| Compound | System | Theory | Remark | Result |
|---|---|---|---|---|
| gaseous W(CO)(N2) | name: carbonyl(dinitrogen)tungsten | ωB97X-D3(BJ) | a ground state's spin is unsure | Hirshfeld charge on W 0.12 e; Hirshfeld charge on the CO ligand -0.15 e; Hirshfeld charge on the dinitrogen ligand 0.03 e; Hirshfeld atomic spin population of tungsten 3.73; spin population (Hirshfeld) of coordinated CO 0.05; Hirshfeld spin population on the dinitrogen ligand 0.23 |
| gaseous W(iPr)Cl5⁻ | doublet, anion of: pentachloro(isopropyl)tungsten | ωB97X-D3(BJ) | - | Hirshfeld charge on W 0.47 e; isopropyl Hirshfeld charge -0.27 e; lowest Hirshfeld (stockholder) charge at any one chlorine centre -0.28 e; maximum Hirshfeld atomic charge q_max(Cl) -0.20 e; Hirshfeld atomic spin population of tungsten 0.78; Hirshfeld spin population on the isopropyl ligand 0.00 |
| gaseous WF6(NHMe2)⁺ | doublet, in loosely held pieces, cation of: (dimethylamine)hexafluorotungsten | ωB97X-D3(BJ) | - | Hirshfeld charge on W 1.02 e; lowest Hirshfeld (stockholder) charge at any one fluorine centre -0.19 e; maximum Hirshfeld atomic charge q_max(F) -0.13 e; Hirshfeld atomic spin population of tungsten 0.00; Hirshfeld spin population per F atom 0.00 |
| gaseous WHF5 | name: pentafluorohydridotungsten | ωB97X-D3(BJ) | - | Hirshfeld charge on W 0.93 e; Hirshfeld charge on H -0.04 e; Hirshfeld partial charge on each fluorine atom -0.18 e |
| gaseous W(CO)3 | name: tricarbonyltungsten | ωB97X-D3(BJ) | - | Hirshfeld charge on W 0.42 e; stockholder (Hirshfeld) charge on each carbon monoxide ligand -0.14 e |
| gaseous W(NtBu)⁻ | quartet, anion of: (tert-butylimido)tungsten | ωB97X-D3(BJ) | - | Hirshfeld charge on W -0.51 e; Hirshfeld charge q(NtBu) -0.49 e; Hirshfeld atomic spin population of tungsten 2.99; Hirshfeld spin population of the tert-butylimido group 0.01 |
| gaseous W(N2)⁻ | quartet, anion of: (dinitrogen)tungsten | ωB97X-D3(BJ) | a ground state's spin is unsure | Hirshfeld charge on W -0.53 e; Hirshfeld charge on the dinitrogen ligand -0.47 e; Hirshfeld atomic spin population of tungsten 3.26; Hirshfeld spin population on the dinitrogen ligand -0.26 |
| gaseous WOF4(NHMe2)⁺ | doublet, in loosely held pieces, cation of: (dimethylamine)tetrafluorooxotungsten | ωB97X-D3(BJ) | - | Hirshfeld charge on W 1.04 e; Hirshfeld charge on O -0.22 e; lowest Hirshfeld (stockholder) charge at any one fluorine centre -0.20 e; maximum Hirshfeld atomic charge q_max(F) -0.14 e; Hirshfeld atomic spin population of tungsten 0.00; Hirshfeld atomic spin population of oxygen 0.00 |
| gaseous WSF⁺ | triplet, cation of: fluorosulfidotungsten | ωB97X-D3(BJ) | - | Hirshfeld charge on W 0.98 e; Hirshfeld charge on S 0.13 e; Hirshfeld charge on F -0.11 e; Hirshfeld atomic spin population of tungsten 2.06; Hirshfeld atomic spin population of sulfur -0.13; Hirshfeld atomic spin population of fluorine 0.07 |
| gaseous WS3⁻ | doublet, anion of: tungsten trisulfide | ωB97X-D3(BJ) | - | Hirshfeld charge on W 0.24 e; Hirshfeld partial charge on each sulfur atom -0.41 e; Hirshfeld atomic spin population of tungsten 1.08; Hirshfeld spin population per S atom -0.03 |
| gaseous WF5(SMe) | name: pentafluoro(methanethiolato)tungsten | ωB97X-D3(BJ) | - | Hirshfeld charge on W 0.86 e; lowest Hirshfeld (stockholder) charge at any one fluorine centre -0.20 e; maximum Hirshfeld atomic charge q_max(F) -0.15 e; Hirshfeld charge on the methanethiolato ligand 0.02 e |
| gaseous WO2(OEt)2⁻ | doublet, anion of: diethoxodioxotungsten | ωB97X-D3(BJ) | - | Hirshfeld charge on W 0.62 e; Hirshfeld partial charge of each terminal O ligand at the W center -0.48 e; least positive Hirshfeld charge on one ethoxo ligand -0.35 e; most positive Hirshfeld charge on one ethoxo ligand -0.30 e; Hirshfeld atomic spin population of tungsten 0.81; Hirshfeld spin population on each terminal O atom bonded to the central W 0.01 |
| gaseous WOF4(AsH3) | name: (arsine)tetrafluorooxotungsten | ωB97X-D3(BJ) | - | Hirshfeld charge on W 0.86 e; Hirshfeld charge on O -0.27 e; Hirshfeld partial charge on each fluorine atom -0.20 e; Hirshfeld charge on the arsine ligand 0.22 e |
| gaseous W(CO)4(CNMe)⁻ | doublet, anion of: tetracarbonyl(methyl isocyanide)tungsten | ωB97X-D3(BJ) | - | Hirshfeld charge on W -0.03 e; lowest Hirshfeld charge on any carbonyl ligand -0.24 e; maximum Hirshfeld partial charge among the CO ligands -0.17 e; Hirshfeld charge on the methyl isocyanide ligand -0.18 e; Hirshfeld atomic spin population of tungsten 0.33; lowest Hirshfeld ligand spin population ρs(CO) -0.07 |
| gaseous WO2H2⁺ | doublet, cation of: dihydridodioxotungsten | ωB97X-D3(BJ) | - | Hirshfeld charge on W 1.09 e; lowest Hirshfeld (stockholder) charge at any one oxygen centre -0.09 e; maximum Hirshfeld atomic charge q_max(O) 0.00 e; Hirshfeld partial charge on each hydrogen atom 0.00 e; Hirshfeld atomic spin population of tungsten -0.08; minimum stockholder (Hirshfeld) spin population at an individual O atom 0.23 |
| gaseous WBr4⁻ | quartet, anion of: tungsten tetrabromide | ωB97X-D3(BJ) | - | Hirshfeld charge on W 0.19 e; Hirshfeld partial charge on each bromine atom -0.30 e; Hirshfeld atomic spin population of tungsten 2.44; Hirshfeld spin population per Br atom 0.14 |
| gaseous WO2S⁺ | doublet, cation of: dioxosulfidotungsten | ωB97X-D3(BJ) | - | Hirshfeld charge on W 1.15 e; Hirshfeld partial charge on each oxygen atom -0.19 e; Hirshfeld charge on S 0.23 e; Hirshfeld atomic spin population of tungsten -0.03; Hirshfeld spin population per O atom 0.06; Hirshfeld atomic spin population of sulfur 0.90 |
| gaseous WHCl3 | name: trichlorohydridotungsten | ωB97X-D3(BJ) | - | Hirshfeld charge on W 0.43 e; Hirshfeld charge on H -0.08 e; Hirshfeld partial charge on each chlorine atom -0.12 e; Hirshfeld atomic spin population of tungsten 1.62; Hirshfeld atomic spin population of hydrogen 0.03; Hirshfeld spin population per Cl atom 0.12 |
| gaseous WCl5(C2H4) | name: pentachloro(ethylene)tungsten | ωB97X-D3(BJ) | - | Hirshfeld charge on W 0.50 e; lowest Hirshfeld (stockholder) charge at any one chlorine centre -0.17 e; maximum Hirshfeld atomic charge q_max(Cl) -0.09 e; stockholder (Hirshfeld) charge on the coordinated ethene 0.11 e; Hirshfeld atomic spin population of tungsten 0.73; minimum stockholder (Hirshfeld) spin population at an individual Cl atom 0.00 |
| gaseous W(NtBu)2⁻ | doublet, anion of: bis(tert-butylimido)tungsten | ωB97X-D3(BJ) | - | Hirshfeld charge on W -0.05 e; Hirshfeld charge on each tert-butylimido ligand -0.48 e; Hirshfeld atomic spin population of tungsten 0.95; Hirshfeld spin population on each tert-butylimido ligand 0.02 |
| gaseous WCl4Br | name: bromotetrachlorotungsten | ωB97X-D3(BJ) | - | Hirshfeld charge on W 0.49 e; lowest Hirshfeld (stockholder) charge at any one chlorine centre -0.17 e; maximum Hirshfeld atomic charge q_max(Cl) -0.05 e; Hirshfeld charge on Br -0.05 e; Hirshfeld atomic spin population of tungsten 0.76; minimum stockholder (Hirshfeld) spin population at an individual Cl atom 0.01 |
| gaseous W(NMe2) | name: (dimethylamido)tungsten | ωB97X-D3(BJ) | - | Hirshfeld charge on W 0.01 e; net Hirshfeld charge on the dimethylamide ligand -0.02 e; Hirshfeld atomic spin population of tungsten 2.96; Hirshfeld spin density on the NMe2 ligand 0.04 |
| gaseous W(NtBu)⁺ | quartet, cation of: (tert-butylimido)tungsten | ωB97X-D3(BJ) | - | Hirshfeld charge on W 0.84 e; Hirshfeld charge q(NtBu) 0.16 e; Hirshfeld atomic spin population of tungsten 3.16; Hirshfeld spin population of the tert-butylimido group -0.15 |
| gaseous WH2F2⁺ | doublet, cation of: difluorodihydridotungsten | ωB97X-D3(BJ) | - | Hirshfeld charge on W 1.08 e; Hirshfeld partial charge on each hydrogen atom 0.02 e; Hirshfeld partial charge on each fluorine atom -0.06 e; Hirshfeld atomic spin population of tungsten 0.96; Hirshfeld spin population per H atom 0.02; Hirshfeld spin population per F atom 0.01 |